Compound & Space group & System & Theory & Adsorption energy of whole NH3 in r2SCAN [eV] \\
\hline
CaAg6Ga2 & P4/mmm & (102) surface & r²SCAN & -0.87 \\
Tm2V3Ge4 & P21/c & (100) surface & r²SCAN & -1.22 \\